First-principles data

r2SCAN meta-GGA gives an In atom (bonded to 5 O; 2.88 Å from the defect) at an O vacancy (charge +2; the missing O was bonded to 3 In and 1 Zn; nearest metals In at 2.1 Å, Zn at 2.2 Å, In at 2.4 Å, In at 2.9 Å and Ga at 3.0 Å) in InGaZnO4 (amorphous) (remark: such values missed their lab check, which had only other elements; a learned potential made the glass) a C_Q(¹¹⁵In) of -289 MHz and an EFG asymmetry parameter η of 0.18.